Simulation summary

- Ag$_{3}$Zn [#221]: rSCAN ΔH$_{f}$ -0.02 eV/atom
- ordered Sn$_{0.125}$Si$_{0.875}$ [#115], (001) plane strained biaxially by +1%: PET-MAD-S 1.6 (machine-learned potential) strain-induced change in total energy 1.785 meV/atom, average in-plane stress (tensile positive) 1.301 GPa